DFT results

Q: What does dielectric-dependent PBE0 give for a Sc₀.₆Y₀.₄O₀.₉₁N₀.₃₉ gate dielectric on GaN (remark: a learned potential made the glass)?
A: The computed insulator gap is 4.013 eV.

Q: What does r2SCAN+rVV10 with HSE06 band edges give for a film of Pb(100) on hexagonal BN(0001) (remark: this method failed a lab check: a barrier's change between two metals on one substrate)?
A: The electron barrier is 2.35 eV and the hole barrier is 3.17 eV.

Task: estimate the r2SCAN+rVV10 with HSE06 band edges result for a BeSe(110)/As₂Te₃(201) heterostructure.
Answer: valence offset (film less substrate) -1.24 eV and conduction offset (film less substrate) 1.43 eV

Task: estimate the r2SCAN+rVV10 result for ZnSiO₃(100) covered by Ag₃Sn(100).
Answer: shortest distance across 2.18 Å

Q: What does r2SCAN with HSE06 band edges give for Hf₂Ni on an AlGaN₂(0001) substrate (remark: this method failed its lab check)?
A: The electron barrier is 0.26 eV and the hole barrier is 3.92 eV.

Q: What does r2SCAN+rVV10 give for CsS(011) covered by CaSnF₆(011̄2)?
A: The work of separation is 0.27 J/m², the shortest distance across is 3.00 Å and the interface dipole is 1.03 eV.

Q: What does r2SCAN+rVV10 with HSE06 band edges give for an AlP(110)/HfPdSn(110) heterostructure?
A: The valence offset (film less substrate) is -1.31 eV and the conduction offset (film less substrate) is 0.38 eV.

Task: estimate the r2SCAN with hybrid band edges result for a La₀.₈Be₀.₂O₁.₄ gate dielectric on 4H-SiC (remark: a learned potential made the glass; this method failed a lab check: barrier for electrons).
Answer: electron barrier 0.311 eV

Q: What does r2SCAN+rVV10 give for Y₂SiO₅(201̄) covered by HoTl(110) (remark: this method failed a lab check: work of separation)?
A: The work of separation is 1.69 J/m².

Task: estimate the r2SCAN+rVV10 result for MoO₃(100) covered by BP(110).
Answer: work of separation 1.06 J/m², shortest distance across 1.42 Å and interface dipole -1.32 eV

Task: estimate the r2SCAN+rVV10 result for Bi₃Se₄(0001) covered by Hf₅Si₃(0001).
Answer: work of separation 3.28 J/m², shortest distance across 2.67 Å and contact potential -2.07 eV

Q: What does r²SCAN give for OsO₂ on a ZnO(101̄0) substrate?
A: The interface energy is 0.66 J/m².